GGA-PBEsol run on hexagonal calcium hafnium nitride (CaHf₃N₄) (space group P6₃/mmc) finished: enthalpy of formation = -1.79 eV/atom
GAM run on BaFeNiP2O8 (space group R3) (remark: doubtful: it includes the strain energy of another functional's geometry) finished: energy relative to the composition-weighted average of BaFe₂P₂O₈ and BaNi₂P₂O₈ in their R-3 forms = 9.287 meV per atom
SOGGA run on tetragonal intermetallic TiMnAl₂ (110) (space group P4/mmm), thickness t = 7.8 Å (remark: doubtful) finished: E_vac − E_F = 4.28 eV
r2SCAN+D3(BJ) run on trigonal HfTaS₂Te₂ (space group P3m1), arsenic replacing sulfur (As_S) (next to 3 Ta), site fraction 1/8 finished: density of states within about 0.4 eV of the Fermi energy = 0.419 states/eV per atom
r²SCAN run on MAX-phase V₂GaC (10-10), thickness t = 5.0 Å finished: density of states within about 0.2 eV of the Fermi energy = 0.668 states/eV per atom
HSE run on tetragonal intermetallic MgZr₅Zn₄ (101) (space group P4/mmm), thickness t = 13.0 Å finished: density of states within about 0.2 eV of the Fermi energy = 0.538 states/eV per atom
r²SCAN run on hexagonal intermetallic Sc₃RuAl₃Sn₂ (space group P-62m) finished: density of states within about 0.2 eV of the Fermi energy = 0.273 states/eV per atom
r²SCAN run on monoclinic Sn₂Si₃C₂Ge₃ (space group C2), antimony replacing tin (Sb_Sn), site fraction 1/6 finished: substitution energy E_sub = 0.64 eV
r²SCAN run on hexagonal intermetallic MoAl₅ (space group P6₃22) finished: density of states within about 0.4 eV of the Fermi energy = 0.190 states/eV per atom
GGA-PBEsol run on monoclinic Ba₈Mg₄AsO₁₁ (space group C2) (remark: doubtful) finished: maximum local spin moment = 0.195 μB
MACE-MPA-0+D3(BJ) (machine-learned potential) run on rhombohedral scandium indium gallium oxide (Sc₂InGaO₆) (space group R-3) finished: cell volume per atom = 12.2 Å3/atom
HSE run on orthorhombic Sr₃GeSe₄ (space group Pmn2₁), neutral oxygen interstitial defect (Oᵢ), 32-atom supercell finished: maximum host-atom displacement = 0.844 Å
vdW-DF run on cubic intermetallic ScIrCoIn (110) (space group F-43m), thickness t = 8.9 Å finished: density of states within about 0.2 eV of the Fermi energy = 0.794 states/eV per atom
HSE run on monoclinic Ag₂P₂O₇ (space group C2/m), neutral oxygen vacancy (V_O) (site 3 of 3), 33-atom supercell finished: density of states within about 0.4 eV of the Fermi energy = 0.202 states/eV per atom
HSE run on trigonal HgZn₃STe₃ (11-20) (space group P3m1), thickness t = 10.6 Å finished: theoretical lowest direct bandgap = 1.902 eV
GGA-PBEsol run on orthorhombic intermetallic TaRuPtPd (space group Pmmm), neutral oxygen interstitial defect (Oᵢ), 32-atom supercell finished: density of states within about 0.4 eV of the Fermi energy = 0.593 states/eV per atom